Simulation summary

cubic BN, nearest-neighbor C_N–O_N pair, +1 charge state, S = 1/2, symmetry close to C1
functional: hybrid DFT (HSE06)
total net spin on boron atoms: 0.20 electrons
total net spin on carbon atoms: 0.36 electrons
total net spin on nitrogen atoms: 0.44 electrons
total net spin on oxygen atoms: 0.00 electrons